Computed values

Compound & Case & Functional & Remark & (+1/0) charge transition level above the a-In$_{2}$O$_{3}$ VBM [eV] \\
\hline
an O vacancy with 2 N in place of 2 O beside it near the interface of amorphous HfO2 on amorphous In2O3 & 1.0 Å into the amorphous HfO2 from interface 1 & HSE & one site in one model; one charge is only metastable; the defect moves or rebonds away from this site; includes a wider rearrangement of the stack; this method missed its lab check & 2.36 \\